Simulation summary

crystal, symmetry, theory, enthalpy of mixing ΔH_mix from the Imm2 end members Ag2SiTe3 and Ag2SiSe3 [meV/atom]
orthorhombic Ag2SiTeSe2, Imm2, r2SCAN meta-GGA, -21.28
Ag4Si2Te5Se, Cm, DFT (PBEsol), 15.28